r2SCAN+rVV10 predicts that Mg-doped rock-salt CaO (2 Mg replacing Ca in 16 formula units) (one quasi-random structure, cell and atomic positions fully optimized) (remark: not checked against measurements) has an E − E(0.875 rock-salt CaO + 0.125 rock-salt MgO) of 90.0 meV per formula unit.